CaMo2O4 (space group Pmmn) by r2SCAN+U => mean on site force constant (Ca) 122 N/m, mean on site force constant (Mo) 354 N/m, mean on site force constant (O) 190 N/m
Bi3InSe6 (space group R3m) by r2SCAN+rVV10 => rms displacement along one axis at 298 K (Bi) 0.112 Å, rms displacement along one axis at 298 K (In) 0.130 Å, rms displacement along one axis at 298 K (Se) 0.109 Å